{"formula": "indium monosulfide", "sg": "Fm-3m", "xc": "SCAN", "remark": "doubtful: it includes the strain energy of another functional's geometry", "structural energy difference relative to the Pnnm form [meV per atom]": 174.3}